First-principles data

According to HSE06+D3(BJ), Br substituting for S (site 3 of 6) in Sb3AsS6 (P21/m) (1 in 24) (remark: doubtful: it includes the strain energy of another functional's geometry) has a substitution energy of -0.06 eV.
At the DFT (PBEsol) level, a S atom occupying a N lattice site (next to 2 Hf, 2 Ti and 2 Zr) in TiZr2HfN2 (Amm2) (site fraction 1/8) shows a substitution energy of 1.26 eV.
At the HSE06 hybrid DFT level, FeRu2Nb(110) (P4/mmm) (d_slab = 6.6 Å) shows a density of states within about 0.2 eV of the Fermi level of 0.509 states/eV per atom, a spin polarisation near the Fermi level of -7.48 % and a largest spin moment on one atom of 3.620 μB.
According to SevenNet-0+D3(BJ) (machine-learned potential), a Te atom occupying a Ti lattice site in titanium disulfide (I4_1/amd) (site fraction 1/8) has a substitution energy of 4.12 eV.
According to HSE06 hybrid DFT, Zn2Hg2STe3 (Cm) has a shortest distance between two atoms of 2.368 Å.
At the DFT (PBEsol) level, Ni7SiAl8 (Cmmm) (middle pair) shows a density of states within about 0.4 eV of the Fermi level of 0.336 states/eV per atom and an interaction energy of the pair (negative for attraction) of 0.301 eV.
According to HSE06 hybrid DFT, neutral Sc on the Ta site in TaHf2ScC4 (P2/m) (32-atom cell, chemical potentials of the pure elements) (remark: doubtful: it includes the strain energy of another functional's geometry) has a formation energy of 1.75 eV.
According to DFT (PBEsol), the (11-20) surface of Ti3VCN3 (R3m) (7.4 Å film) has a theoretical band gap of 0.00 eV.
According to r2SCAN meta-GGA, Al3GaInSb5 (Cm) has a lattice constant a of 22.96 Å, a lattice constant b of 4.417 Å, a lattice constant c of 6.236 Å and a β of the conventional cell of 105.7 °.
At the DFT (PBEsol) level, the neutral Ni vacancy (6-fold site) in Ni5PdSe8 (I-4m2) (28-atom cell, chemical potentials of the pure elements) shows a formation energy of 1.76 eV.
According to HSEsol, NbTaTi2N4(100) (I4/mmm) (d_slab = 8.6 Å) has a theoretical band gap of 0.00 eV.
According to optB88-vdW, the (001) surface of ZrPdIn2 (Cmcm) (13.9 Å film) (remark: doubtful: it includes the strain energy of another functional's geometry) has a surface energy of 1.39 J/m2.